We ran HSE06 on r2SCAN geometries on an In atom (bonded to 6 O; 3.44 Å from the defect) at an O vacancy (charge 0; the missing O was bonded to 1 In and 2 Ga; nearest metals Ga at 1.6 Å, Ga at 1.6 Å, In at 2.7 Å, Ga at 3.2 Å and Zn at 3.3 Å) in a-In–Ga–Zn–O with cation ratio In:Ga:Zn = 2:1:2 (remark: such values missed their lab check, which had only other elements; a learned potential made the glass) and found that its quadrupole coupling C_Q of ¹¹⁵In is -202 MHz.
When an In atom (bonded to 6 O at 2.10 to 2.36 Å) in a-In–Ga–Zn–O with cation ratio In:Ga:Zn = 3:1:2 (undefected host, quenched structure no. 6) is calculated with r2SCAN (remark: such values missed their lab check, which had only other elements; a learned potential made the glass), the quadrupole coupling C_Q of ¹¹⁵In is -105 MHz and the field-gradient asymmetry η is 0.45.
When an In atom (bonded to 6 O at 2.06 to 2.34 Å) in reduced-density amorphous InGaZnO$_4$ (ρ = 5.24 g cm⁻³) (undefected host, quenched structure no. 8) is calculated with HSE06 on r2SCAN geometries (remark: such values missed their lab check, which had only other elements; a learned potential made the glass), the quadrupole coupling C_Q of ¹¹⁵In is -225 MHz.
When an In atom (bonded to 6 O at 2.08 to 2.27 Å) in a-In–Ga–Zn–O with cation ratio In:Ga:Zn = 3:1:1 (undefected host, quenched structure no. 1) is calculated with r2SCAN (remark: such values missed their lab check, which had only other elements; a learned potential made the glass), the quadrupole coupling C_Q of ¹¹⁵In is 102 MHz and the field-gradient asymmetry η is 0.50.
We ran LAK on r2SCAN geometries on an In atom (bonded to 5 O at 2.09 to 2.16 Å) in amorphous In-Ga oxide (In:Ga = 1:5) (defect-free, quenched sample 2) (remark: such values missed their lab check, which had only other elements; a learned potential made the glass) and found that its quadrupole coupling C_Q of ¹¹⁵In is 145 MHz.
We ran r2SCAN on an In atom (bonded to 5 O; 3.73 Å from the defect) at interstitial H (charge -1; as a hydroxyl; nearest metals Zn at 2.5 Å, Zn at 2.6 Å, Ga at 2.7 Å, In at 2.8 Å and Ga at 3.0 Å) in a-In–Ga–Zn–O with cation ratio In:Ga:Zn = 2:1:1 (remark: such values missed their lab check, which had only other elements; a learned potential made the glass; the structure isn't a minimum in HSE06; metals trap two of the electrons, and in HSE06 such forms are almost never as stable as charge +1; includes a lasting rearrangement of the glass) and found that its quadrupole coupling C_Q of ¹¹⁵In is -247 MHz and its field-gradient asymmetry η is 0.57.
We ran HSE06 on r2SCAN geometries on an In atom (bonded to 5 O; 3.87 Å from the defect) (the higher in coupling of 2 such) at an O vacancy (charge 0; the missing O was bonded to 1 In and 2 Ga; nearest metals Ga at 1.4 Å, In at 1.9 Å, Ga at 2.0 Å, In at 3.5 Å and In at 3.6 Å) in a-In–Ga–Zn–O with cation ratio In:Ga:Zn = 4:1:1 (remark: such values missed their lab check, which had only other elements; a learned potential made the glass; the sign means little, as η is near 1) and found that its quadrupole coupling C_Q of ¹¹⁵In is 409 MHz.
When an In atom (bonded to 5 O; 3.18 Å from the defect) at an O vacancy (charge +2; the missing O was bonded to 4 In; nearest metals In at 2.0 Å, In at 2.4 Å, In at 2.5 Å, In at 2.7 Å and In at 3.2 Å) in In$_2$O$_3$ in the amorphous phase is calculated with LAK on r2SCAN geometries (remark: such values missed their lab check, which had only other elements; a learned potential made the glass; includes a lasting rearrangement of the glass), the quadrupole coupling C_Q of ¹¹⁵In is 160 MHz.
When an In atom (bonded to 5 O at 2.04 to 2.57 Å) in In-Ga-O in the amorphous phase (In:Ga at. ratio 3:1) (undefected host, quenched structure no. 4) is calculated with r2SCAN (remark: such values missed their lab check, which had only other elements; a learned potential made the glass; the sign means little, as η is near 1), the quadrupole coupling C_Q of ¹¹⁵In is 353 MHz and the field-gradient asymmetry η is 0.97.
When an In atom (bonded to 6 O; 2.38 Å from the defect) at interstitial H (charge -1; as a hydroxyl; nearest metals In at 2.4 Å, In at 2.5 Å, Ga at 2.8 Å, In at 2.9 Å and In at 3.0 Å) in amorphous In-Ga oxide (In:Ga = 1:1) is calculated with LAK on r2SCAN geometries (remark: such values missed their lab check, which had only other elements; a learned potential made the glass; it may ionize in a larger cell; metals trap two of the electrons, and in HSE06 such forms are almost never as stable as charge +1; includes a lasting rearrangement of the glass), the quadrupole coupling C_Q of ¹¹⁵In is -137 MHz.
When an In atom (bonded to 5 O; 2.80 Å from the defect) at interstitial H (charge -1; as a hydroxyl; nearest metals Zn at 2.4 Å, Ga at 2.5 Å, In at 2.6 Å, In at 2.7 Å and In at 2.8 Å) in a-In–Ga–Zn–O with cation ratio In:Ga:Zn = 5:1:3 is calculated with r2SCAN (remark: such values missed their lab check, which had only other elements; a learned potential made the glass; metals trap two of the electrons, and in HSE06 such forms are almost never as stable as charge +1; the sign means little, as η is near 1), the quadrupole coupling C_Q of ¹¹⁵In is 34 MHz and the field-gradient asymmetry η is 0.93.
When an In atom (with a share of the trapped electrons; neighbours O at 2.10, 2.10, 2.16, 2.43 and 2.59 Å; nearest metal Ga at 2.60 Å; 2.71 Å from the defect) at interstitial H (charge -1; as a hydroxyl; nearest metals Zn at 2.4 Å, In at 2.7 Å, Ga at 2.7 Å, Zn at 2.7 Å and In at 2.8 Å) in a-In–Ga–Zn–O with cation ratio In:Ga:Zn = 1:3:2 is calculated with HSE06 on r2SCAN geometries (remark: such values missed their lab check, which had only other elements; a learned potential made the glass; metals trap two of the electrons, and in HSE06 such forms are almost never as stable as charge +1; includes a lasting rearrangement of the glass), the quadrupole coupling C_Q of ¹¹⁵In is -340 MHz and the field-gradient asymmetry η is 0.55.